First-principles data

1. monoclinic Rb2GeSe3 (C2/m): PBE theoretical direct band gap 1.588 eV